Simulation summary

formula	symmetry	system	method	remark	result
WSTe	-	In_W defect (6-fold site) in a sheet, 1 of 12 replaced	r2SCAN+D3(BJ)	-	total spin moment m_s of the cell 0.996 μB; largest single-site spin moment (m_max) 0.207 μB
2H-YCuO₂	-	Si_Cu defect, 12.5% Si doping	DFT (PBEsol)	doubtful	total spin moment m_s of the cell 0.498 μB; largest single-site spin moment (m_max) 0.044 μB
tetragonal lanthanum vanadate	No. 141	Pt_V defect, 25% Pt doping	r2SCAN+SOC	-	total spin moment m_s of the cell 1.044 μB; largest single-site spin moment (m_max) 0.468 μB; highest atom-resolved orbital moment m_L in absolute value 0.386 μB
MgCdZnO3	P-4m2	neutral Zn vacancy, 48-atom cell	mBEEF	-	total spin moment m_s of the cell 1.998 μB; largest single-site spin moment (m_max) 0.423 μB
Tl2PdHgCl6	C2/m	Pb substituting for Tl, 1 in 6	v2-sregTM	-	total spin moment m_s of the cell 0.999 μB; largest single-site spin moment (m_max) 0.300 μB
Rb₂CrH₅	No. 123	Cd_Cr defect, 1 of 4 replaced	r2SCAN meta-GGA	not the ground state	total spin moment m_s of the cell 10 μB; largest single-site spin moment (m_max) 2.375 μB
Al₆P₃AsSb₂	No. 156	Si_Al defect (site 4 of 6), 1 of 18 replaced	DFT (PBEsol)	doubtful	total spin moment m_s of the cell 0.331 μB; largest single-site spin moment (m_max) 0.009 μB
SnS2	Fd-3m	Fe substituting for Sn, 25% Fe	DFT (PBEsol)	-	total spin moment m_s of the cell 2 μB; largest single-site spin moment (m_max) 1.653 μB
Ba4SSe3	R-3m	neutral Ba vacancy (next to 3 S and 3 Se), 32-atom cell	r2SCAN+rVV10	doubtful: the moment doesn't fit the electron count, so bands are partly filled on this k-mesh	total spin moment m_s of the cell 1.895 μB; largest single-site spin moment (m_max) 0.281 μB
Sc₂InAl₃N₆	No. 25	Hg_Al defect (site 3 of 3), 1 of 12 replaced	r2SCAN meta-GGA	-	total spin moment m_s of the cell 1 μB; largest single-site spin moment (m_max) 0.172 μB
Mn₂CoGa	No. 216	vanadium substituting for Co, 1 of 8 replaced	r2SCAN meta-GGA	doubtful	total spin moment m_s of the cell 60.01 μB; largest single-site spin moment (m_max) 3.700 μB
Ni3Se4O10Cl2	C2/m	Sb substituting for Se, 1 in 8	r2SCAN+rVV10	not the ground state	total spin moment m_s of the cell 11 μB; largest single-site spin moment (m_max) 1.676 μB
Sc3PdAg3O8	C2/m	neutral Sc vacancy (site 1 of 2), 30-atom cell	DFT (PBEsol)	doubtful	total spin moment m_s of the cell 0.387 μB; largest single-site spin moment (m_max) 0.041 μB
calcium titanate-type magnesium aluminate	-	Ta_Mg defect, 1 of 10 replaced	MS0	-	total spin moment m_s of the cell 1 μB; largest single-site spin moment (m_max) 0.718 μB
chalcopyrite ZnGeP2	I-42d	Si substituting for P, 1 in 16	r2SCAN+rVV10	doubtful	total spin moment m_s of the cell 0.226 μB; largest single-site spin moment (m_max) 0.056 μB
wurtzite zinc selenide	No. 186	Pd_Zn defect, 1 of 18 replaced	r2SCAN+rVV10	-	total spin moment m_s of the cell 2 μB; largest single-site spin moment (m_max) 0.828 μB
KB2SbO6	R-3	Ti substituting for Sb, 1 in 4	vdW-DF2	-	total spin moment m_s of the cell 1 μB; largest single-site spin moment (m_max) 0.112 μB
CdCN2	R-3m	Mo substituting for Cd, 1 in 8	vdW-DF-C09	-	total spin moment m_s of the cell 2.093 μB; largest single-site spin moment (m_max) 1.916 μB
beta-HgS	F-43m	Ta substituting for Hg, 1 in 16	DFT (PBEsol)	doubtful	total spin moment m_s of the cell 0.406 μB; largest single-site spin moment (m_max) 0.202 μB
K₃Ta₂FeO₉	No. 164	V_K× defect (site 1 of 2), calculated in a cell of 30 atoms	r2SCAN+rVV10	-	total spin moment m_s of the cell 7 μB; largest single-site spin moment (m_max) 2.290 μB
Ga₄Al₄P₅As₃	No. 25	P_Ga× defect (site 2 of 4), calculated in a cell of 32 atoms	rSCAN	doubtful	total spin moment m_s of the cell 0.193 μB; largest single-site spin moment (m_max) 0.023 μB
zirconium germanate	No. 88	Cd_Zr defect, 1 of 4 replaced	MS1	-	total spin moment m_s of the cell 2 μB; largest single-site spin moment (m_max) 0.277 μB
palmierite-type Ba₃Nb₂O₈	-	Ge_O defect (2-fold site), 1 of 32 replaced	AM05	-	total spin moment m_s of the cell 1.999 μB; largest single-site spin moment (m_max) 0.573 μB
NiCu2	P-3m1	neutral Cu-on-Ni antisite, 27-atom cell	HSE06 hybrid DFT	doubtful	total spin moment m_s of the cell 5.709 μB
YRhF₆	No. 148	V_F× defect, calculated in a cell of 32 atoms	r2SCAN meta-GGA	-	total spin moment m_s of the cell 1 μB; largest single-site spin moment (m_max) 0.691 μB
KSrBr₃	No. 148	V_Br× defect, calculated in a cell of 30 atoms	r2SCAN+rVV10	-	total spin moment m_s of the cell 1 μB; largest single-site spin moment (m_max) 0.056 μB
In₂Al₄As₅Sb	No. 156	Ge_Al defect (site 2 of 4), 1 of 16 replaced	DFT-LDA	doubtful: the moment doesn't fit the electron count, so bands are partly filled on this k-mesh	total spin moment m_s of the cell 0.682 μB; largest single-site spin moment (m_max) 0.136 μB
BaHOI	Pnma	Y substituting for Ba, 1 in 8	vdW-DF-C09	-	total spin moment m_s of the cell 0.988 μB
Mg2InAl3O8	C2/m	Co substituting for Al (4-fold site), 1 in 6	DFT (PBEsol)	-	total spin moment m_s of the cell 4.001 μB; largest single-site spin moment (m_max) 2.848 μB
tetragonal yttrium niobate	-	Mn_Nb defect, 1 of 10 replaced	r2SCAN+rVV10	-	total spin moment m_s of the cell 2 μB; largest single-site spin moment (m_max) 1.598 μB
strontium iron niobate	No. 14	Nb_Fe× defect, calculated in a cell of 40 atoms	r2SCAN+rVV10	not the ground state	total spin moment m_s of the cell 13 μB; largest single-site spin moment (m_max) 3.842 μB
Tl₂Pb₂Se₃	No. 2	In_Pb defect, 1 of 8 replaced	DFT-LDA	doubtful: the moment doesn't fit the electron count, so bands are partly filled on this k-mesh	total spin moment m_s of the cell 0.727 μB; largest single-site spin moment (m_max) 0.205 μB